DFT results

| formula | symmetry | method | ρ [g cm⁻³] | energy relative to the most stable decomposition products [meV atom⁻¹] | cohesive energy [eV per atom] |
|---|---|---|---|---|---|
| Pb2MgNb2O10 | P21 | r2SCAN meta-GGA | 6.96 | 45 | 5.35 |